Computed values

NbAl2 in P63/mmc, (11-20) surface by RPBE => DFT (RPBE) adsorption energy for H* -0.42 eV, DFT (RPBE) adsorption energy for S* -2.17 eV, RPBE adsorption energy of H relative to that of S 1.75 eV